Simulation summary

With HSE06, we obtain for rhombohedral Zn2Ca2SrSi2(11-20) surface (space group R-3m) (4.2 Å thin film) a WF of 2.8 eV.

Calculations on tetragonal Pd7Mo(100) surface (space group I4/mmm) (3.9 Å thin film) with r2SCAN yield a WF of 4.9 eV.

With AM05, we obtain for tetragonal Ru3W(100) surface (space group I4/mmm) (5.7 Å thin film) a WF of 4.4 eV.

Calculations on a (100) slab of ZnPt5Mn2 (≈8-Å-thick layer, film plane {110} in the underlying cubic frame, outermost Mn exchanged for Fe) with r2SCAN yield a WF of 4.7 eV.

With vdW-DF2, we obtain for tetragonal Ga4InIr5(110) surface (space group P4/mmm) (4.2 Å thin film) a WF of 4.8 eV.

With PBEsol, we obtain for a (101) slab of PdCo2Fe2 (thickness t ≈ 11 Å (ordered-cell indices), Mn substitution at the outermost Co sites) a WF of 4.1 eV.

Calculations on the (10-10) surface of ScPt3Al2 (space group P63/mmc) (11.1 Å film) with HSE12s yield a WF of 4.4 eV.

With r2SCAN, we obtain for tetragonal Au4La(001) surface (space group I4/mmm) (4.8 Å thin film) (remark: doubtful) a WF of 4.0 eV.

With LDA, we obtain for beta-tungsten monoboride(100) surface (space group Cmcm) (7.9 Å thin film) a WF of 4.7 eV.

With PBEsol, we obtain for orthorhombic NiCo2AgF8(100) surface (space group Cmmm) (9.9 Å thin film) (remark: not the ground state) a WF of 6.6 eV.

Calculations on a (110) slab of AlZnAuSc (approximately 9 Å thick, with Li on the outermost Zn sites) with rMS-RPBEl yield a WF of 3.1 eV.

Calculations on tetragonal Ti3HfC2N2(110) surface (space group P4mm) (8.7 Å thin film) with vdW-DF-C09 yield a WF of 3.3 eV.

Calculations on a sheet of ZrReSe4 (space group C2/m) (2 layers) with LDA yield a WF of 5.5 eV.

Calculations on monoclinic Au8PdMg2(110) surface (space group C2/m) (7.8 Å thin film) with HSE06 yield a WF of 4.3 eV.

Calculations on orthorhombic CuHf3C(110) surface (space group Cmcm) (12.6 Å thin film) with r²SCAN+SOC yield a WF of 3.2 eV.

Calculations on a (001) slab of SnTiZr (slab thickness of about 8 Å, surface indexed in the ordered cell) with PBEsol+SOC yield a WF of 3.6 eV.

With r²SCAN+SOC, we obtain for the (11-20) surface of Ru6Pt (space group R-3m) (4.0 Å film) a WF of 4.5 eV.

With HSE06, we obtain for cubic ZnMoZrHf(110) surface (space group F-43m) (9.3 Å thin film) a WF of 4.2 eV.

Calculations on the neutral Hf vacancy (V_Hf) in a sheet of HfSe3 (hafnium triselenide) (32 atoms per supercell) with TM (remark: doubtful) yield a WF of 5.4 eV.

With HSE06, we obtain for tetragonal Al4Y5La(110) surface (space group P4/mmm) (5.0 Å thin film) a WF of 3.0 eV.

Calculations on the (100) surface of ScHf2Si2 (space group P4/mbm) (14.0 Å film) with PBEsol yield a WF of 3.8 eV.

Calculations on a (101) film of Nb2Co (about 10 Å thick, with Fe for the outermost Co) with LDA yield a WF of 4.4 eV.

Calculations on tetragonal ZnPtRhTi(100) surface (space group I-4m2) (8.0 Å thin film) with AM05 yield a WF of 4.3 eV.

With HSEsol, we obtain for hexagonal CuAg3(11-20) surface (space group P-6m2) (7.0 Å thin film) (remark: doubtful: the cells may differ in a second way, such as a distortion that only some of them made, so their differences needn't come from the stated change) a WF of 4.3 eV.